Simulation summary

La3CuGe3 (Imm2) by r²SCAN → density of states at the Fermi energy 0.46 per eV per atom
Pd7InP2 (palladium indium phosphide) (I4/mmm, tetragonal) by r²SCAN → density of states at the Fermi energy 0.40 per eV per atom
Rh3AgZn4 intermetallic (P4/mmm, tetragonal) by r²SCAN → density of states at the Fermi energy 0.22 per eV per atom
PdPt4Cu intermetallic (P4/mmm, tetragonal) by r²SCAN → density of states at the Fermi energy 1.42 per eV per atom
ScCo4B (scandium cobalt boride) (P6/mmm, hexagonal) by r²SCAN → density of states at the Fermi energy 0.93 per eV per atom
Li6U2ZrN6 (P-31m) by r²SCAN → density of states at the Fermi energy 0.38 per eV per atom
Au4SnBi2Sb (gold tin bismuth antimonide) (I4/mmm, tetragonal) by r2SCAN+rVV10 → density of states at the Fermi energy 0.40 per eV per atom
Mg14GaSb (magnesium gallium antimonide) (Amm2, orthorhombic) by r²SCAN → density of states at the Fermi energy 0.33 per eV per atom
CeIr2Zn20 intermetallic (Fd-3m, cubic) by r²SCAN → density of states at the Fermi energy 0.34 per eV per atom
ZrPd8Zn2 intermetallic (C2/m, monoclinic) by r²SCAN → density of states at the Fermi energy 0.51 per eV per atom
Ba5BiAs2 (barium bismuth arsenide) (I4/mcm, tetragonal) by r2SCAN+rVV10 → density of states at the Fermi energy 0.048 per eV per atom
Y2InSn intermetallic (P4/mmm, tetragonal) by r²SCAN → density of states at the Fermi energy 0.65 per eV per atom
ZnGa6Sn intermetallic (P4/mmm, tetragonal) by r²SCAN → density of states at the Fermi energy 0.42 per eV per atom
Ti3Co5B2 (P4/mbm) by r²SCAN → density of states at the Fermi energy 0.37 per eV per atom
Sr3Pd4Ga2 intermetallic (C2/m, monoclinic) by r²SCAN → density of states at the Fermi energy 0.47 per eV per atom
CeUZn2Sb2O2 (P4mm, tetragonal) by r²SCAN → density of states at the Fermi energy 0.065 per eV per atom
Zr4Cu2C (zirconium copper carbide) (Fd-3m, cubic) by r²SCAN → density of states at the Fermi energy 0.65 per eV per atom
La3Rh9Sn3Si2 (lanthanum rhodium tin silicide) (P-62m, hexagonal) by r²SCAN → density of states at the Fermi energy 0.20 per eV per atom
Y3Bi2As (yttrium bismuth arsenide) (I4/mmm, tetragonal) by r2SCAN+rVV10 → density of states at the Fermi energy 0.12 per eV per atom
La2SnTe (R-3m) by r2SCAN+rVV10 → density of states at the Fermi energy 0.17 per eV per atom
CaHfRh intermetallic (P4/nmm, tetragonal) by r²SCAN → density of states at the Fermi energy 0.98 per eV per atom
LaCu2As2O4Te2 (C2/m, monoclinic) by r²SCAN → density of states at the Fermi energy 0.18 per eV per atom
ordered Sr0.5Ca0.5Au (Amm2, orthorhombic) by r²SCAN → density of states at the Fermi energy 0.63 per eV per atom
MgNb2Ir2 intermetallic (P4/mbm, tetragonal) by r²SCAN → density of states at the Fermi energy 0.62 per eV per atom